Simulation summary

Zr5Al3 in I4/mcm, (101) surface, 4.8 Å film / PBEsol / computed electronic band gap 0.00 eV